Simulation summary

Compound, Space group, Method, Total magnetic moment per atom [Bohr magnetons per atom]
InTlF₄, "P2₁/m, #11", r²SCAN+rVV10, 0.0
La₄K₄Cs₈H₃F₂₁, "P1̄, #2", r²SCAN, 0.0
Ti₄Zn₂N₃, "P3̄m1, #164", r²SCAN, 0.0
Ta3GaSi5, C2, r²SCAN, 0.0
Ru4ZnSi3, P4/mmm, r²SCAN, 0.0
Zn₄Ru₃Ni₉Ba₇KGeAs₁₅, "Pmm2, #25", r²SCAN, 0.0
Pd₅B₂, "C2/c, #15", GGA-PBEsol, 0.0
PtSc₂ThSrGeN, "P4/nmm, #129", r²SCAN, 0.0
Ca₄Sb₅, "I4/mmm, #139", GGA-PBEsol, 0.0
InBa₃As₃, "Pnma, #62", r²SCAN, 0.0
CaMg3Te4, P-3m1, r²SCAN+rVV10, 0.0
CsAsS3, Immm, r²SCAN+rVV10, 0.0
CuCsSiS₃, "C222₁, #20", r²SCAN+rVV10, 0.0
MnFe4Hg, Cmcm, r²SCAN, 1.7
Cu₅O, "I4/mmm, #139", r²SCAN, 0.0
In₁₅PbSe₈S₁₆, "Pm, #6", HSEsol, 0.0
Ge₂Ru₃O₁₀, "P4̄2₁m, #113", r²SCAN, 0.0
Al₂Ru₂Ca₂B, "P4/mmm, #123", r²SCAN, 0.0
PtNiCo₄, "C2, #5", r²SCAN, 1.4
Pt₁₇NiS₃₆, "P2/m, #10", r²SCAN+rVV10, 0.0
Hf4O7(CO3), P21, r²SCAN, 0.0
NiHf₂Si₄SbTe, "Cmmm, #65", r²SCAN, 0.0
Y6ThSe8, Cmmm, r²SCAN, 0.0
Cd5(SH)2S3BrCl, Pmn21, HSE06+D3, 0.0
Sn₁₆In₃₁MoSbTe₁₅, "P1, #1", r²SCAN+rVV10, 0.0
LiCu3AlSbO6, C2/c, r²SCAN, 0.0
HfScLaCaO₆, "P2₁, #4", r²SCAN, 0.0
IrIn₁₅La₁₆O₄₈, "P1̄, #2", r²SCANh, 0.0
Np₆AlO₁₂, "R3̄, #148", r²SCAN, 1.1
Ga₅Os₂Si, "C2/m, #12", revTPSS, 0.0
AlMg₃₀CuO₃₂, "P4/mmm, #123", HSE, 0.0
Mo₃GaSe₃, "P3̄, #147", r²SCAN, 0.0